Simulation summary

According to HSE06 hybrid DFT, threefold vacancy in HfO2 at Δμ(O) = −2.1 eV (remark: Fermi level 2 eV below the conduction edge) has a formation energy of 4.13 eV.